Simulation summary

We ran PBEsol on r2SCAN geometries on the inversion domain boundary of the type IDB* on (10-10) in AlN in P63mc (with 10×10²⁰ free holes per cm³) (remark: not checked against measurements) and found that its fault energy is 241 mJ/m².